{"formula": "trigonal Ge2SbGaTe5", "sg": "P3m1", "case": "uniaxially strained by +2.4% along [0001]", "xc": "rev-vdW-DF2", "computed bandgap energy [eV]": 0.0}
{"formula": "monoclinic RbGeBrI2", "sg": "Cm", "case": "uniaxially strained by +3.6% along [001]", "xc": "PBE+D3(BJ)", "reciprocal of the direction-averaged inverse hole effective mass [m₀]": 0.163}
{"formula": "WC-type NbN", "case": "-0.5% (0001) biaxial strain", "xc": "r2SCAN", "DOS within ~0.2 eV of E_F [states/eV per atom]": 0.082, "strain energy per atom [meV per atom]": 1.341, "mean in-plane stress (negative in compression) [GPa]": -3.921}
{"formula": "AlInSeTe2", "case": "nanosheet", "xc": "HSE06", "computed bandgap energy [eV]": 0.0}
{"formula": "hexagonal CsBa2PBr2", "sg": "P-6m2", "xc": "LDA", "B_0 [GPa]": 28}
{"formula": "tetragonal K2ZrMoO6", "sg": "P4/mmm", "case": "pressurized to 2 GPa", "xc": "PBE", "average volume per atom [A^3/atom]": 13}
{"formula": "monoclinic OsFeNi6", "sg": "C2/m", "case": "+3% (001) biaxial strain", "xc": "PBE", "total magnetic moment per atom [μ_B/atom]": 0.6}
{"formula": "tetragonal NaMgSb", "sg": "P4/nmm", "xc": "r2SCAN", "C33 [GPa]": 54.98, "C44 [GPa]": 14.73, "ν_VRH": 0.248, "speed of sound (longitudinal, polycrystalline) [km/s]": 3.951, "transverse wave speed c_T in a polycrystalline solid [km/s]": 2.288, "Debye temperature Θ_D from the average sound velocity [K]": 250.7}